formula & functional & remark & log10 of the desorption rate constant in s⁻¹ (200 °C) & log10 of the desorption rate constant in s⁻¹ (300 °C) & log10 of the desorption rate constant in s⁻¹ (400 °C) \\
\hline
SiH$_{2}$I$_{2}$(ads) on Mo(111) & detailed balance with unit sticking on r2SCAN+rVV10//rev-vdW-DF2 & the same calculation in rev-vdW-DF2 missed its lab check on binding energies; some starts fell apart, so it may be short-lived & 1.9 & 4.4 & 6.0 \\